Computed values

| Crystal | Space group | Case | Functional | Remark | Result |
|---|---|---|---|---|---|
| NiCuAl3 | P3m1 | - | DFT-HSE06 | - | DOS near E<sub>F</sub> (about ±0.4 eV) 0.156 states/eV per atom |
| Pd6Bi5AsSb2 | P1 | far pair | DFT-PBEsol | - | DOS near E<sub>F</sub> (about ±0.4 eV) 0.466 states/eV per atom |
| C11b Ti<sub>2</sub>Pd | - | Hf<sub>Ti</sub> center, 1 in every 18 substituted | DFT-PBEsol | - | DOS near E<sub>F</sub> (about ±0.4 eV) 0.759 states/eV per atom |
| MgRh2Zn3Si2 | P3m1 | Bi substituting for Si (site 1 of 2), 1 in 8 | DFT-PBEsol | - | DOS near E<sub>F</sub> (about ±0.4 eV) 0.208 states/eV per atom |
| cubic perovskite BaNbO3 | Pm-3m | W substituting for Nb, 1 in 7 | BEEF-vdW | - | DOS near E<sub>F</sub> (about ±0.4 eV) 0.274 states/eV per atom |
| B2 NiAl | Pm-3m | - | HSE03 | - | DOS near E<sub>F</sub> (about ±0.4 eV) 0.310 states/eV per atom |
| In<sub>3</sub>Se<sub>4</sub> | R-3m | Mn<sub>In</sub> center (3-fold site), 1 in every 12 substituted | rVV10 | - | DOS near E<sub>F</sub> (about ±0.4 eV) 0.212 states/eV per atom; spin polarization near E<sub>F</sub> 9.59 %; net μ<sub>spin</sub> per cell 4.793 μ_B; maximum site-projected spin moment 4.176 μ_B |
| ZrWMo<sub>2</sub>S<sub>8</sub> | P-6m2 | neutral V<sub>S</sub> center (site 4 of 4), 36-atom host supercell | GFN1-xTB (tight binding) | doubtful: it relaxed to a cell whose proportions differ from the given one's by over 8% | DOS near E<sub>F</sub> (about ±0.4 eV) 0.348 states/eV per atom |
| PtPdCu<sub>6</sub> | P4/mmm | Mn<sub>Pd</sub> center, 1 in every 4 substituted | r2SCAN+rVV10 | - | DOS near E<sub>F</sub> (about ±0.4 eV) 0.342 states/eV per atom; spin polarization near E<sub>F</sub> -7.44 %; net μ<sub>spin</sub> per cell 4.735 μ_B; maximum site-projected spin moment 4.122 μ_B |
| Ti4GaGe7 | C2 | Pb substituting for Ge (site 1 of 5), 1 in 28 | DFT (LDA) | - | DOS near E<sub>F</sub> (about ±0.4 eV) 0.316 states/eV per atom |
| δ-HfN | - | Ga<sub>Hf</sub> center, 1 in every 16 substituted | LAK | - | DOS near E<sub>F</sub> (about ±0.4 eV) 0.283 states/eV per atom |
| Y<sub>4</sub>ScSe<sub>7</sub> | Cm | neutral V<sub>Y</sub> center (site 1 of 4), 36-atom host supercell | DFT (LDA) | - | DOS near E<sub>F</sub> (about ±0.4 eV) 0.062 states/eV per atom |
| Pd<sub>3</sub>Ni<sub>3</sub>GeSi<sub>2</sub> | P31m | - | MGGAC | - | DOS near E<sub>F</sub> (about ±0.4 eV) 0.263 states/eV per atom |
| AuInSn | Cm | neutral V<sub>Au</sub> center (site 1 of 4), 36-atom host supercell | DFT-PBEsol | - | DOS near E<sub>F</sub> (about ±0.4 eV) 0.401 states/eV per atom |
| Ta<sub>6</sub>W<sub>5</sub>Ru | Immm | - | r2SCAN+SOC | - | DOS near E<sub>F</sub> (about ±0.4 eV) 0.527 states/eV per atom |
| Hf3Ti2C5 | C2/m | Nb substituting for Ti, 1 in 6 | OFR2 | - | DOS near E<sub>F</sub> (about ±0.4 eV) 0.162 states/eV per atom |
| Zr<sub>2</sub>PbC MAX phase | - | - | DFT-HSE06 | - | DOS near E<sub>F</sub> (about ±0.4 eV) 0.362 states/eV per atom |
| Cr<sub>2</sub>Ti<sub>3</sub>CN<sub>4</sub> | R3m | substitutional vanadium impurity at the Ti site (site 3 of 3), 1 in every 12 substituted | r2SCAN+rVV10 | doubtful | DOS near E<sub>F</sub> (about ±0.4 eV) 0.332 states/eV per atom; spin polarization near E<sub>F</sub> -5.76 %; net μ<sub>spin</sub> per cell 18.3 μ_B; maximum site-projected spin moment 2.452 μ_B |
| Au<sub>9</sub>AgIn<sub>2</sub> | P4/mmm | - | DFT-HSE06 | - | DOS near E<sub>F</sub> (about ±0.4 eV) 0.259 states/eV per atom |
| ordered Ta<sub>0.5</sub>Nb<sub>0.5</sub>Pt<sub>2</sub> | Cmmm | - | AM05 | - | DOS near E<sub>F</sub> (about ±0.4 eV) 0.446 states/eV per atom |
| CaAu<sub>2</sub>Al | P6<sub>3</sub>/mmc | Hf<sub>Ca</sub> center, 1 in every 8 substituted | DFT-r2SCAN | - | DOS near E<sub>F</sub> (about ±0.4 eV) 0.364 states/eV per atom |
| YbCoIn<sub>5</sub> | P4/mmm | neutral In<sub>Yb</sub> center, 28-atom host supercell | DFT (LDA) | doubtful | DOS near E<sub>F</sub> (about ±0.4 eV) 0.526 states/eV per atom |
| Co<sub>6</sub>PdNi | P3m1 | - | optB88-vdW | - | DOS near E<sub>F</sub> (about ±0.4 eV) 1.078 states/eV per atom; spin polarization near E<sub>F</sub> -60.02 %; maximum site-projected spin moment 1.741 μ_B |
| Ba<sub>3</sub>Au<sub>2</sub>Zn<sub>2</sub>P<sub>4</sub> | P-3m1 | neutral V<sub>Au</sub> center, 33-atom host supercell | DFT-PBEsol | - | DOS near E<sub>F</sub> (about ±0.4 eV) 0.127 states/eV per atom |